Calculated properties

According to HSE06 ΔSCF on r2SCAN geometries, a complex of S substituting for N and Ca substituting for Al in wurtzite aluminum nitride (charge 0, atom: S with 3 Al at 2.18 Å and 1 Ca at 2.47 Å, part of the defect) (remark: such values missed their lab check, which had only other elements) has a core-level S 2p binding-energy shift (relative to S on N's site at charge +1) of -0.77 eV. At the PBE0-D3(BJ)//ωB97X-D3(BJ) level, the gas-phase ion-pair formation e⁻ + TeCl(NiPr2) → Te(NiPr2)⁺ + Cl⁻ + e⁻ (remark: not checked against measurements; a ground state's spin is unsure) shows a thermochemical threshold energy at 0 K of 6.33 eV. According to HSE06 on r2SCAN geometries, an O atom (bonded to 2 Ga and 1 Zn; to 2 Ga and 2 Zn without the defect; 1.80 Å from the defect) at an O vacancy holding two H (charge +2; as one H on metal and a hydroxyl; the missing O was bonded to 2 Ga and 1 Zn; nearest metals Ga at 1.6 Å, Zn at 2.7 Å, Ga at 2.8 Å, Ga at 2.8 Å and Ga at 3.1 Å) in amorphous In-Ga-Zn oxide (In:Ga:Zn = 1:2:1) (remark: such values missed their lab check; a learned potential made the glass; the sign means little, as η is near 1) has a quadrupole coupling C_Q of ¹⁷O of -3.68 MHz. At the TASK level, near-interfacial Cu_i defect in an a-Al2O3/a-InGaZn4O7 stack (host a-Al2O3, depth from interface 1: 1.8 Å, bonded neighbors: 4 O at q = +3, 4 O at q = +1) (remark: one site in one model; shallow levels aren't counted) shows a stable charge with the Fermi level at the VBM of amorphous InGaZn4O7 of 2 e and a stable charge with the Fermi level at the CBM of amorphous InGaZn4O7 of 1 e. According to PBEsol on r2SCAN geometries, Ge dissolved in cubic HfN (hafnium nitride) in Fm-3m, #225 (chemical potentials bounded by the elemental phases or spontaneous vacancy formation, competing compounds not considered) (remark: not checked against measurements) has an equilibrium activation energy of diffusion as an interstitial, from its most stable site (Hf-rich) of 9.08 eV and an equilibrium activation energy of diffusion as an interstitial, from its most stable site (N-rich) of 9.08 eV. At the harmonic transition-state theory on rev-vdW-DF2 level, the decomposition of SiH3Cl* to SiH2Cl* + H* over silicon-terminated tetragonal WSi2(112) with preadsorbed chlorine (8.0 atoms/nm²) (slab cell with a surface area of 1.24 nm²) (remark: this method missed its lab check on clean surfaces' barriers; the surface itself rearranges; the layer rearranges into a lower form than its reference; the layer rearranges into a higher form than its reference, and a lower one may exist; the layer has a lower arrangement that the search missed; may include a further rebuilding of the surface) shows a log10 of the backward rate constant in s⁻¹ (300 °C, per site at unit coverages) of 2.1. According to PBEsol ΔSCF on HSE06 geometries, a Ga atom (bonded to 3 N at 1.99 to 2.02 Å; 0.0 Å from the defect's centre; 0.6 Å into the GaN from the interface) at a Ga dangling bond (backed by three N) (charge 0; spin moment 1 μB; 0.6 Å into the GaN from the interface) in a stack of SiO2 on GaN(1-100) (remark: atoms' shifts narrowly missed their lab check; one small model of the interface; the mean of any spin-split line) has a core-level Ga 2p binding-energy shift (relative to the same atom without the defect) of 0.12 eV. According to r2SCAN meta-GGA, Ga2O3 in R-3c (corundum-type structure, in tension along [2-1-10], other stresses relaxed) (remark: past the first instability in r2SCAN) has a transverse strain (along [01-10], at 11.6% tensile strain) of -3.2 %, a transverse strain (along [01-10], at 12.1% tensile strain) of -3.3 %, a transverse strain (along [01-10], at 12.5% tensile strain) of -3.3 %, a transverse strain (along [01-10], at 13.1% tensile strain) of -3.4 %, a transverse strain (along [01-10], at 13.8% tensile strain) of -3.5 % and a transverse strain (along [01-10], at 15% tensile strain) of -3.7 %. At the r2SCAN meta-GGA level, Co substituting for Al at the coincidence interface of Al-terminated θ-CuAl2(001) with Ti(0001) (most stable site, one solute atom per 1.08 nm², matched at 3:15 surface cells, rotated by 15°, Ti strained by 0.1% and -3.6%) (remark: an idealized interface, with no sites tried inside the Ti; the partner has distorted; the host has moments that may be an artifact; the interface was relaxed in a higher electronic state) shows a shortest Co-Ti distance from the solute of 2.32 Å, a shortest Co-Al distance from the solute of 2.38 Å, a shortest Co-Cu distance from the solute of 2.62 Å, a Bader charge of the Co solute of -2.21 e, a Hirshfeld magnetic moment of the Co solute of 0.27 μB and a Voronoi volume of the Co solute of 13.3 Å³. At the r2SCAN with half a core hole level, an O atom (neighbours Ga at 1.84 Å (which has 4 O), Ga at 1.89 Å (4 O), Zn at 2.03 Å (4 O)) in amorphous Ga-Zn oxide (Ga:Zn = 1:1) (defect-free, quenched sample 8, 1 eV broadening, energy scale calibrated to ZnO's measured peak) (remark: not checked against measurements; a learned potential made the glass) shows a peak cross-section of the O K-edge absorption (1st of 3 peaks) of 1.28 Mb, a peak cross-section of the O K-edge absorption (2nd of 3 peaks) of 1.22 Mb and a peak cross-section of the O K-edge absorption (3rd of 3 peaks) of 0.51 Mb. According to GGA-PBEsol, substitutional Sb on the Ir site at the 1/2⟨110⟩ edge dislocation in cubic Ir (iridium) in Fm-3m, #225 (1/2⟨110⟩(111) slip system, dislocation line along ⟨112⟩, one defect every 9.4 Å along the dislocation) (remark: the same calculation in r2SCAN missed its lab check in other metals) has a binding energy to the dislocation (positive if they attract) of 1.74 eV. At the PBEsol on HSE06 geometries level, a complex of Si substituting for Hf and Si substituting for Hf in ordered Hf0.5Zr0.5O2 in Pc, #7 (polar orthorhombic phase, Hf and Zr in alternate (001) planes, charge +1, spin 1/2, about C1 symmetry, nucleus: Zr with 7 O at 2.05 to 2.66 Å, 2.66 Å from the atom with the most spin) (remark: a lower, rearranged state exists) shows a quadrupole coupling eQVzz/h of ⁹¹Zr of -55.0 MHz and a net spin on the atom (in its Voronoi cell) of -0.003 electrons. According to PBEsol ΔSCF on r2SCAN+rVV10 geometries, a Si atom (bonded to 2 C and 2 Cl, and to O of the surface) of intact adsorbed SiMe2Cl2 on HfO2 (amorphous, 6.7 surface OH per nm²) (adsorption density 0.84 nm⁻²) (remark: not checked against measurements; one small patch, and a learned potential made the glass; at best metastable, as a reacted form is lower; a bond of the surface opens) has a core-level Si 2p3/2 binding-energy shift (relative to Si bonded to 2 C and 2 Cl in gaseous SiMe2Cl2) of -1.75 eV. According to ωB97M-V/SMD//B3LYP-D4 with 12 explicit outer waters, aqueous [Ti(NH3)(OH)4(H2O)] (octahedral, singlet) (remark: a structure keeps a stray imaginary mode) has a total intrinsic atomic orbital charge on the outer waters of -0.05 e. According to PBEsol on HSE06 geometries, a complex of N on the O site and Al substituting for Si in sinoite (disilicon dinitride oxide) (spin-1 center in the 0 charge state, symmetry close to C1) has a net spin on all the Al atoms of 0.00 electrons, a net spin on all the N atoms of 1.93 electrons, a net spin on all the O atoms of 0.04 electrons and a net spin on all the Si atoms of 0.03 electrons. According to r2SCAN meta-GGA, an In atom (with a share of the trapped electrons; neighbours O at 2.10, 2.15 and 2.28 Å; H at 1.95 Å; nearest metal In at 2.89 Å; 1.83 Å from the defect) at an O vacancy with one H 3.3 Å away (charge -1; as H on metal; the missing O was bonded to 3 In and 1 Zn; the metals nearest to the vacant site are In at 1.8 Å, In at 1.9 Å, In at 2.0 Å, In at 3.4 Å and In at 3.5 Å) in In-Zn-O in the amorphous phase (In:Zn at. ratio 2:1) (remark: such values missed their lab check, which had only other elements; a learned potential made the glass; metals trap two of the electrons, and in HSE06 such forms are almost never as stable as charge +1) has a quadrupole coupling C_Q of ¹¹⁵In of -156 MHz and a field-gradient asymmetry η of 0.81. According to r2SCAN+rVV10, the reaction O-H* + BCl3 + pyridine → O-BCl2* + pyridine·HCl (first ligand exchange) on α-cristobalite SiO2(101) with a single-silanol surface concentration of 4.9 × 10¹⁴ cm⁻² (A_cell = 1.63 nm²) (remark: the saddle covers only a later part of the step) has a B-O distance at the transition state (a bond that the reaction forms) of 1.35 Å, a O-H distance at the transition state (a bond that the reaction breaks) of 4.54 Å and a B-Cl distance at the transition state (a bond that the reaction breaks) of 2.36 Å. At the harmonic transition-state theory on RPBE//rev-vdW-DF2 level, the dissociation step *Co(CO)2(NO) → *Co(CO)2 + *NO on the (0001) facet of Co (remark: a ligand is bound by another atom than usual) shows a log10 of the forward rate constant in s⁻¹ (200 °C) of 12.4, a log10 of the forward rate constant in s⁻¹ (300 °C) of 12.4 and a log10 of the forward rate constant in s⁻¹ (400 °C) of 12.5. According to PBEsol on rescaled r2SCAN geometries, a self-supporting film (orientation (101), thickness 2.96 nm) of tetragonal Pt2Si (diplatinum silicide) in I4/mmm, #139 (27-atomic-layer slab, Pt-terminated on both sides, unrelaxed spacing of 0.82 Å to the subsurface Si layer) has a density of states at the Fermi level of 0.267 states/(eV atom). According to HSE06 on r2SCAN+rVV10 geometries, polar orthorhombic (Pca21) HfO2 with Sc on 12.5% of the cation sites and compensating vacancies on 3.12% of the O sites ((001) film with ε_xx = ε_yy = -2% in the film plane, one Hf28Sc4O62 SQS supercell, homogeneous reversal via space group Pbcm, O atoms traversing the cation planes) (remark: not checked against measurements; includes an atom's hop to another site) has a switching barrier of 168.6 meV per formula unit. At the HSE06 on r2SCAN+rVV10 geometries level, wurtzite GaN with Mg on 8.33% of the cation sites and Sn on 8.33% of the cation sites (stress-free, one quasi-random Ga40Mg4Sn4N48 cell, lowest unconstrained path found for polarization reversal in 48 formula units) shows a calculated band gap (at the transition state) of 2.48 eV. At the binary-encounter-Bethe (BEB) theory on G0W0 levels//ωB97X-D3(BJ) level, gaseous MgMe2 (name: dimethylmagnesium) (remark: not checked against measurements) shows an electron-impact ionization rate coefficient (Maxwellian electrons, kT = 2 eV) of 4.5e-16 m³/s, an electron-impact ionization rate coefficient (Maxwellian electrons, kT = 3 eV) of 3.2e-15 m³/s, an electron-impact ionization rate coefficient (Maxwellian electrons, kT = 5 eV) of 1.8e-14 m³/s and an electron-impact ionization rate coefficient (Maxwellian electrons, kT = 10 eV) of 8.3e-14 m³/s. According to r2SCAN+rVV10, a short-circuited MIM structure (insulator: wurtzite Al0.86B0.14N(0001), electrodes: MoSi2(110)) (8 cation planes thick, ordered alloy with zigzag chains of the rarer cation, tetragonal MoSi2 strained to fit the film, abrupt single-domain model, planes counted from the interface that the polarization points away from) (remark: not checked against measurements; an electrode reconstructed) has a density of states at the Fermi level in cation plane 7 of 0.0030 per eV per cation and a density of states at the Fermi level in cation plane 8 of 0.017 per eV per cation. According to transition-state theory on PBEsol with r2SCAN+rVV10's prefactor, isolated W(ads) on biaxially strained Cu(110) (ε = −3%, compressive) (remark: not checked against measurements; the adatom is metastable, as it's lower once it enters or rearranges the surface; the adatom is partly embedded, or the surface buckles under it; the prefactor is assumed, and may be tenfold off) has a rate per path of hopping in the easiest direction (25 °C) of 560000 s⁻¹, a rate per path of hopping in the easiest direction (100 °C) of 1.5e+07 s⁻¹, a rate per path of hopping in the easiest direction (250 °C) of 6.1e+08 s⁻¹ and a rate per path of hopping in the easiest direction (400 °C) of 4.8e+09 s⁻¹.